Simulation summary

Q: What does HSE06 on r2SCAN geometries give for Ta_i at the undissociated 60° dislocation core in Si [#227] (Burgers vector 1/2⟨110⟩, line along ⟨110⟩, glide plane (111), core structure: glide set, with a 5/7 ring and its core atoms paired along the line, one defect per 15.4 Å of line) (remark: not checked against measurements)?
A: The most stable charge state at the dislocation core with the Fermi level at mid-gap is 1 e, the most stable charge state in the bulk with the Fermi level at mid-gap is 0.00 e, the charge transition level ε(+2/+1) in the bulk, relative to the VBM is 0.38 eV, the charge transition level ε(+1/0) in the bulk, relative to the VBM is 0.55 eV and the charge transition level ε(0/-1) in the bulk, relative to the VBM is 0.98 eV.

Task: estimate the HSE06 on r2SCAN geometries result for Te_P substitutional defect at a 30° Shockley partial with In core in InP [#216] (Burgers vector 1/6⟨112⟩, line along ⟨110⟩, glide plane (111), core structure: glide set, with its core atoms paired along the line, one defect per 16.7 Å of line) (remark: not checked against measurements).
Answer: lowest-formation-energy charge state in the dislocation core, EF − EV = 65% of Eg 1 e and stable q (bulk site, EF 65% of the way from VBM to CBM) 1 e

Task: estimate the DD-PBE0 on r2SCAN geometries result for an Ni atom dissolved interstitially in amorphous HfSiO4 (EF = (E_VBM + E_CBM)/2) (remark: not checked against measurements; a learned potential made the glass).
Answer: thermodynamically stable charge state 2 e

Task: estimate the HSE06 on r2SCAN geometries result for substitutional Mn on the Ga site at a pure-edge threading dislocation (b = a) in GaN [#186] (Burgers vector 1/3⟨11-20⟩, line along [0001], glide plane (1-100), core structure: 8 ring, one defect per 10.4 Å of line) (remark: not checked against measurements).
Answer: most stable charge state at the dislocation core with the Fermi level at mid-gap -1 e, most stable charge state in the bulk with the Fermi level at mid-gap 0.00 e, Fermi level above the bulk VBM at which the defect at the core changes between charge states +1 and -1 1.47 eV, charge transition level ε(+2/+1) in the bulk, relative to the VBM 0.45 eV, charge transition level ε(+1/0) in the bulk, relative to the VBM 0.85 eV and charge transition level ε(0/-1) in the bulk, relative to the VBM 1.62 eV